{"formula": "clean (0001) surface of ruthenium", "case": "(benzene)(1,3-cyclohexadiene)ruthenium adsorbed on a full inhibitor layer of butanethiol (bound by BuSH → C4H9S* + ½ H2; 5.7 per nm²), less one molecule per cell,, 1.57 nm² periodic slab model", "xc": "rev-vdW-DF2//r2SCAN+rVV10", "remark": "not checked against measurements", "molecular adsorption energy (negative if bound) [eV]": -0.55}
{"formula": "InGaZnO4", "sg": "No. 10", "case": "Ga interstitial (Ga_i), Ga and Zn ordered in rows, charge +2, spin 1/2, about Cs symmetry, nucleus: In with 4 O at 2.07 to 2.12 Å, 2 Ga at 2.47 to 2.92 Å and 2 Zn at 2.89 Å, part of the defect and with the most spin", "xc": "r2SCAN on HSE06 geometries", "remark": "this charge is never the stable one", "quadrupole coupling eQVzz/h of ¹¹⁵In [MHz]": -137, "net spin on the atom (in its Voronoi cell) [electrons]": 0.183}
{"formula": "glassy AlN", "case": "one H2 molecule, guest in the most stable position of one cell, its centre 2.37 Å from the nearest atom of the empty glass, nearest guest–host pair H–N at 2.21 Å", "xc": "PBE0-D3(BJ) on r2SCAN+rVV10 geometries", "remark": "not checked against measurements; a learned potential made the glass; for the intact gas, which may also react with the glass", "solution energy (from the free gas, negative if bound) [eV]": 0.00}
{"formula": "dissociation of adsorbed H2O into adsorbed OH and H on Si/Ti-terminated C54 TiSi2(131) (a < b < c setting)", "xc": "r2SCAN+rVV10//rev-vdW-DF2", "remark": "not checked against measurements", "reaction energy (each species adsorbed separately) [eV]": -0.56}
{"formula": "beta-Si3N4", "case": "Y at the Si position (Y_Si), charge 0, spin 1/2, about Cs symmetry, nucleus: N with 3 Si at 1.75 to 1.78 Å, 2.84 Å from the atom with the most spin, mean of 2 alike", "xc": "r2SCAN on HSE06 geometries", "quadrupole coupling eQVzz/h of ¹⁴N [MHz]": -1.25, "net spin on the atom (in its Voronoi cell) [electrons]": 0.100}
{"formula": "third intermediate in the aqueous cleavage of the Si-O bond of Si(OSiH3)2(OH)-OSiH3 (a cluster model of SiO2) by NH3", "case": "3 further explicit waters, etchant at 1 mol/L, associative path; at this point: adduct", "xc": "B3LYP-D4/C-PCM", "Si-O distance (bond to the leaving group) [Å]": 1.726, "Si-N distance (new bond) [Å]": 1.958, "angle between the new bond and the bond to the leaving group [degrees]": 89}
{"formula": "HfCl4 on O-precovered Mo(110) (half monolayer, threefold hollows, 2×1 periodicity)", "case": "coverage 0.89 × 10¹⁴ cm⁻², molecular state", "xc": "rev-vdW-DF2", "remark": "at best metastable, as a reacted form is lower in r2SCAN+rVV10", "shortest bond from adsorbate Hf to surface O [Å]": 2.17}
{"formula": "O vacancy holding two H in amorphous In-Ga-Zn oxide (In:Ga:Zn = 1:3:6)", "case": "site-averaged value", "xc": "r2SCAN", "remark": "a learned potential made the glass; not checked against measurements; the RPA puts such levels lower in energy", "transition level below conduction band (+2/0) [eV]": -0.48, "transition level below conduction band (+2/0, after any downhill hop at each charge) [eV]": -0.40}
{"formula": "F interstitial in amorphous In-Ga-Zn-O (In:Ga:Zn = 5:1:3)", "case": "site occupied as fluoride at defect charge -1, F lying 2.16 and 2.23 Å from two In cations and 2.30 Å from one Zn, electron chemical potential at the CBM, ½F2 reference state", "xc": "HSE06 (relaxed in HSE06)", "remark": "a learned potential made the glass; not checked against measurements; one site in one model", "formation energy (charge -1) [eV]": -3.16}
{"formula": "bixbyite In2O3", "sg": "No. 206", "case": "Mg_i migration, path: the lowest for long-range travel, charge +2", "xc": "r2SCAN", "remark": "a rival form or path lies close; it may have changed its form; not checked against measurements", "migration barrier at -2% biaxial strain in the (001) plane in the most favourable orientation [eV]": 1.123, "migration barrier at +2% biaxial strain in the (001) plane in the most favourable orientation [eV]": 0.791}
{"formula": "amorphous In-Ga-Zn oxide (In:Ga:Zn = 2:1:1)", "case": "Ga atom (bonded to 4 O; 3.94 Å from the defect) at an O vacancy holding one H (charge -1; as H on metal; the missing O was bonded to 3 In and 1 Ga; nearest metals In at 1.8 Å, In at 2.4 Å, Ga at 2.6 Å, In at 3.5 Å and In at 3.6 Å)", "xc": "r2SCAN", "remark": "not checked against measurements; a learned potential made the glass; it may ionize in a larger cell; metals trap two of the electrons, and in HSE06 such forms are almost never as stable as charge +1; includes a lasting rearrangement of the glass; without the cell's charged background, about 0.2 eV higher per unit of positive charge; with the core hole its sign may differ", "initial-state Ga 1s binding-energy shift (relative to its element's mean in the defect-free film) [eV]": -0.16, "initial-state Ga 1s binding-energy shift (relative to the same atom without the defect) [eV]": -0.08}
{"formula": "NiAl", "sg": "No. 221", "case": "freestanding 1.07-nm-thick (111)-oriented thin film, 13 atomic layers, Al-terminated on both sides, T = 300 K, transport along [1-21]", "xc": "r2SCAN", "remark": "not checked against measurements", "ballistic conductance per width [G₀/nm]": 9.41, "ballistic conductance per cross-sectional area [×10¹⁵ S/m²]": 0.679, "ratio to the bulk's ballistic conductance per area": 0.648, "ratio to the bulk's conductivity (at the same constant relaxation time)": 0.675}
{"formula": "sphalerite-structure ZnO:Mg (75 at.% of cations)", "case": "fully relaxed Mg36Zn12O48 supercell, one special quasi-random structure", "xc": "HSE06 on r2SCAN+rVV10 geometries", "remark": "not checked against measurements", "highest filled level relative to the wurtzite phase's (aligned at the anions) [eV]": -0.08, "lowest empty level relative to the wurtzite phase's (aligned at the anions) [eV]": -0.15}
{"formula": "H-saturated Si(111) (one H bonded to each top Si atom) after 5.2 H per nm² has been adsorbed", "case": "in-plane supercell area: 1.15 nm2", "xc": "r2SCAN+rVV10", "remark": "a rebuilt layer, which a real surface needn't reach; this method missed its lab check on level shifts", "highest occupied level of the slab (relative to vacuum) [eV]": -5.04, "lowest unoccupied level of the slab (relative to vacuum) [eV]": -3.64}
{"formula": "am-HfO2 with a surface OH concentration of 6.7 per nm²", "case": "C atom (bonded to 3 H and C; one of 4 alike) of intact adsorbed Si(OEt)4, areal coverage of 0.84 per square nanometer", "xc": "PBEsol ΔSCF on r2SCAN+rVV10 geometries", "remark": "its lab check passed, but had no case like this; one small patch, and a learned potential made the glass; a bond of the surface opens", "core-level C 1s binding energy (from the vacuum level of the adsorbate-free surface, calibrated to one measured line) [eV]": 289.64}
{"formula": "atomic H surface species on the Si-terminated (111) face of NiSi2", "xc": "rev-vdW-DF2", "shortest bond from adsorbate H to surface Si [Å]": 1.50}
{"formula": "SiFN(CH3)2* → SiN(CH3)2* + F* on the Si-terminated NbSi2(10-12) surface", "xc": "r2SCAN+rVV10//rev-vdW-DF2", "remark": "the same calculation in rev-vdW-DF2 missed its lab check", "activation barrier from the adsorbed reactant [eV]": 1.07}
{"formula": "the gas-phase dissociation Ru(PhEt)(dmbd)⁺ → Ru(PhEt)⁺ + dmbd", "case": "PhEt: ethylbenzene, dmbd: 2,3-dimethylbutadiene", "xc": "ωB97M-V//ωB97X-D3(BJ)", "remark": "not checked against measurements", "dissociation energy at 0 K [eV]": 3.50}
{"formula": "α-Al2O3", "sg": "No. 167", "case": "P at the O position (P_O), charge 0, spin 1/2, about C2 symmetry, nucleus: Al with 5 O at 1.79 to 2.14 Å and 1 P at 2.24 Å, 2.24 Å from the atom with the most spin, mean of 2 alike", "xc": "PBEsol on HSE06 geometries", "remark": "the isotropic part lacks core polarization", "isotropic ²⁷Al hyperfine coupling a [MHz]": 58.6, "axial ²⁷Al hyperfine coupling b (A∥ = a + 2b) [MHz]": 5.91}
{"formula": "Mo(CO)6 adsorbate on a clean InP(110) substrate", "case": "coverage 0.68 × 10¹⁴ cm⁻², molecular state", "xc": "r2SCAN+rVV10", "net Bader charge on the adsorbate [e]": -0.06, "vacuum level shift on adsorption [eV]": -0.40}
{"formula": "amorphous SiO2 with 4.1 OH per nm²", "case": "reaction O-H* + Hf(NMe2)4 → O-Hf(NMe2)3* + HNMe2 (Hf(NMe2)4 = tetrakis(dimethylamido)hafnium) at a full inhibitor layer of trimethoxy(propyl)silane (bound by Si(nPr)(OMe)3 + H* → SiC5H13O2* + CH4O; 2.8 per nm²), 1.45 nm² cell, gas at 10 Pa", "xc": "transition-state theory on rev-vdW-DF2//r2SCAN+rVV10", "remark": "not checked against measurements; from a constrained structure, not a true saddle; one patch of a glass that a learned potential made; the slab has a lower form; with estimated vibrations", "Arrhenius activation energy of the reaction from the adsorbed state (250 °C) [eV]": 2.72, "log10 of the rate constant of the reaction from the adsorbed state in s⁻¹ (250 °C)": -16.3, "log10 of the reaction probability per collision (250 °C)": -30.4}
{"formula": "fcc-Cu0.833Ga0.167 random alloy", "xc": "r2SCAN", "lattice constant a [Å]": 3.632, "mean Cu-Cu bond length [Å]": 2.563, "mean Cu-Ga bond length [Å]": 2.568, "mean Ga-Ga bond length [Å]": 2.724}
{"formula": "the reaction SiCl2I2* → SiCl2I* + I* on Co/Si-terminated CoSi(100)", "xc": "RPBE//rev-vdW-DF2", "energy of the transition state relative to the gas-phase reactant [eV]": -0.07}
{"formula": "monoclinic ZrO2(-111), hydroxylated (4.5 bridging OH per nm²)", "case": "reaction O-H* + Ru(EtCp)2 → O-Ru(EtCp)* + EtCpH (Ru(EtCp)2 = bis(ethylcyclopentadienyl)ruthenium) at a full inhibitor layer of 3-hexyne (bound by hexyne + H* → C6H11*; 3.0 per nm²), less one molecule per cell,, 1.33 nm² periodic slab model", "xc": "r2SCAN+rVV10", "remark": "the reference layer relaxed to a lower form", "Bader charge of the reacting O atom at the transition state [e]": -1.25, "Bader charge of the reacting H atom at the transition state [e]": 0.11, "Bader charge of the reacting Ru atom at the transition state [e]": 0.78, "Bader charge of the reacting C atom at the transition state [e]": -0.04}
{"formula": "diamond (C)", "case": "Cu substitutional (Cu_C), charge 0, spin 3/2, about Td symmetry, nucleus: C with 3 C at 1.50 Å and 1 Cu at 1.79 Å, 1.79 Å from the atom with the most spin, mean of 4 alike", "xc": "r2SCAN on HSE06 geometries", "remark": "in a test radical the isotropic part was over 25% off the all-electron value", "isotropic ¹³C hyperfine coupling a [MHz]": 26.9, "axial ¹³C hyperfine coupling b (A∥ = a + 2b) [MHz]": 15.5}
{"formula": "(Al,Ta)-codoped HfO2 in the non-polar Pbcn phase, with Al on 6.25% and Ta on 6.25% of cation sites", "case": "fully relaxed Hf28Al2Ta2O64 supercell, one special quasi-random structure", "xc": "r2SCAN+rVV10", "volume per cation site [Å³]": 35.59}
{"formula": "gaseous CFI", "case": "name: fluoroiodomethylene", "xc": "B2GP-PLYP-D3(BJ)//ωB97X-D3(BJ)", "vertical ionization energy [eV]": 9.75, "adiabatic ionization energy [eV]": 9.18}
{"formula": "SiH2F2 adsorbed on Ir(211)", "xc": "rev-vdW-DF2", "remark": "some starts fell apart, so it may be short-lived", "zero-point energy change on adsorption [eV]": 0.01, "net Bader charge on the adsorbate [e]": -0.03, "work function change on adsorption (one adsorbate per 1.09 nm²) [eV]": 0.17, "highest harmonic wavenumber of the adsorbate [cm-1]": 2196}
{"formula": "zinc blende AlN with Zn on 12.5% of the cation sites and Zr on 12.5% of the cation sites", "case": "stress-free, one quasi-random Al36Zn6Zr6N48 cell", "xc": "r2SCAN", "remark": "not checked against measurements", "lattice constant a [Å]": 4.475}
{"formula": "amorphous In-Ga-O with In:Ga = 2:1", "case": "Ga atom (neighbours O at 1.83, 1.85, 1.88 and 1.88 Å; nearest metal Ga at 2.87 Å; 2.8 Å from the defect) at interstitial H (charge +1; as a hydroxyl; nearest metals Ga at 2.4 Å, In at 2.7 Å, Ga at 2.8 Å, Ga at 3.0 Å and In at 3.2 Å)", "xc": "r2SCAN", "remark": "not checked against measurements; a learned potential made the glass; without the cell's charged background, about 0.2 eV higher per unit of positive charge; with the core hole its sign may differ", "initial-state Ga 1s binding-energy shift (relative to its element's mean in the defect-free film) [eV]": 0.13, "initial-state Ga 1s binding-energy shift (relative to the same atom without the defect) [eV]": 0.17}
{"formula": "pristine rhodium (111) substrate", "case": "C atom (in C5H5; bonded to H and 2 C, and to Rh of the surface; one of 5 alike) of reacted MgCp2 (split into C5H5Mg (on Rh) and C5H5 (on Rh)), areal coverage of 1.01 per square nanometer", "xc": "RPBE ΔSCF on r2SCAN+rVV10 geometries", "remark": "its lab check passed, but had no case like this; other products may be lower", "core-level C 1s binding energy (from the Fermi level, calibrated to one measured line) [eV]": 284.11}
{"formula": "oxygen vacancy near the HfO2/Si(001) interface", "case": "1.1 Å into the amorphous HfO2 from interface 1, the upper (001) face of Si against HfO2, total charge +1, reaction: H in the O vacancy → the vacancy + H on a nearby anion", "xc": "r2SCAN", "remark": "one path at one site in one model; the products have a lower arrangement; not checked against measurements", "reverse barrier [eV]": 1.06, "reaction energy (final less initial state) [eV]": 0.45}